DFT results

When Al6SnAu (P4/mmm) (1 + 1 superlattice) is calculated with rSCAN (remark: doubtful: it includes the strain energy of another functional's geometry), the formation enthalpy is 0.07 eV/atom.
When Sn4TeSeS6 (C2) (superlattice period 2 + 2) is calculated with GGA-PBEsol, the formation enthalpy is -0.27 eV/atom.
We ran GGA-PBE on PdPtGeSi (P2_1) (superlattice period 2 + 2) and found that its average distance between Pd and its 10 nearest neighbours is 2.732 Å and its average distance between Pt and its 10 nearest neighbours is 2.733 Å.
When LaPt2AlSi (P4/nmm) is calculated with GGA-PBE, the N(E) within ~0.4 eV of E_F is 0.549 states/eV per atom.
We ran DFT-LDA on a 2D slab of TiSSe (bilayer, parallel stacking, S over Se) and found that its N(E) within ~0.2 eV of E_F is 0.264 states/eV per atom.
When ZrTiSi2 (Pmn2_1) is calculated with GGA-PBE, the mean atomic volume is 16.4 Å^3/atom.
We ran r2SCAN+D3(BJ) on CsRbCu2S4 (Amm2) (superlattice period 1 + 1) (remark: doubtful) and found that its hole effective mass m_h* harmonically averaged over directions is 1.415 m_e.
We ran vdW-DF-cx on HfZrCN (P3m1) and found that its formation enthalpy is -1.49 eV/atom.
When Mn2FePdNi4 (P-4m2) (superlattice period 1 + 1) is calculated with GGA-PBEsol, the magnetization M is 1.48 μ_B/atom.
When AlInGaP2As (Pmm2) (1 + 1 superlattice) is calculated with PET-MAD-S 1.6 (machine-learned potential), the θ_D from the mean sound velocity is 354.5 K.
We ran PET-OMat-S (machine-learned potential) on Li4Ag2BiSb (P-4m2) (superlattice period 2 + 2) and found that its mean atomic volume is 19.2 Å^3/atom.
When TaCo2Al (P4/mmm) is calculated with PET-OMat-S (machine-learned potential), the mean atomic volume is 12.9 Å^3/atom.
We ran GGA-PBE on Ca2Mg2As2IBr (Pmm2) (superlattice period 1 + 1) (remark: doubtful: it includes the strain energy of another functional's geometry) and found that its formation enthalpy is -0.99 eV/atom.
We ran GGA-PBEsol on Cd2SSe (P3m1) and found that its mean atomic volume is 26.5 Å^3/atom.
When a 2D slab of MoTe2 is calculated with rev-vdW-DF2, the E_vac − E_VBM is 5.13 eV.
We ran GGA-PBEsol on TaNbC2 (P-3m1) and found that its mean atomic volume is 10.9 Å^3/atom.